According to r2SCAN+U, Ti2FeCaO6 (space group P42/nmc) has an average volume of calcium atoms by Bader partitioning of 10.8 Å³, an average volume of iron atoms by Bader partitioning of 10.2 Å³, an average volume of titanium atoms by Bader partitioning of 6.7 Å³ and an average volume of oxygen atoms by Bader partitioning of 12.0 Å³.
At the r²SCAN level, VNaN2 (space group I-42d) shows an average volume of sodium atoms by Bader partitioning of 9.1 Å³, an average volume of vanadium atoms by Bader partitioning of 8.2 Å³ and an average volume of nitrogen atoms by Bader partitioning of 18.3 Å³.
At the r²SCAN level, Al6ZnAg (space group Amm2) shows an average volume of silver atoms by Bader partitioning of 21.3 Å³, an average volume of zinc atoms by Bader partitioning of 16.7 Å³ and an average volume of aluminum atoms by Bader partitioning of 15.1 Å³.
At the r²SCAN level, GaZnCo2 (space group P4/mmm) shows an average volume of cobalt atoms by Bader partitioning of 12.0 Å³, an average volume of zinc atoms by Bader partitioning of 11.4 Å³ and an average volume of gallium atoms by Bader partitioning of 11.6 Å³.
At the r²SCAN level, Al3Pt4Mg2 (space group Cmce) shows an average volume of magnesium atoms by Bader partitioning of 6.1 Å³, an average volume of platinum atoms by Bader partitioning of 29.4 Å³ and an average volume of aluminum atoms by Bader partitioning of 5.8 Å³.
At the r²SCAN level, Li2Si3O7 (space group Pbcm) shows an average volume of lithium atoms by Bader partitioning of 3.0 Å³, an average volume of silicon atoms by Bader partitioning of 2.8 Å³ and an average volume of oxygen atoms by Bader partitioning of 18.3 Å³.
At the r²SCAN level, GaPd6Sc2 (space group R-3m) shows an average volume of scandium atoms by Bader partitioning of 11.6 Å³, an average volume of palladium atoms by Bader partitioning of 19.4 Å³ and an average volume of gallium atoms by Bader partitioning of 11.8 Å³.
According to r2SCAN+U, Lu2CuO4 (space group I4/mmm) has an average volume of lutetium atoms by Bader partitioning of 11.7 Å³, an average volume of copper atoms by Bader partitioning of 10.8 Å³ and an average volume of oxygen atoms by Bader partitioning of 12.0 Å³.